Simulation summary

an O vacancy with added S near the interface of amorphous HfO2 on amorphous In2O3 (5.4 Å into the amorphous HfO2 from interface 1) was studied in hybrid DFT (HSE06) (remark: one site in one model; one charge is only metastable; this method missed its lab check), where its (+2/+1) charge transition level above the VBM of amorphous In₂O₃ equals 2.27 eV.